First-principles data

[r²SCAN molecular dynamics] clean (100)-oriented copper surface, recoil ejection of Cu from the surface, recoil direction 25° off the outward surface normal, random unblocked azimuth, given to an outermost Cu atom with 8 Cu-Cu bonds to the surface, 1.01 nm² supercell, 0 K (remark: not checked against measurements): estimated final outward KE of ejected Cu following a recoil of 7.349 eV = 0.77 eV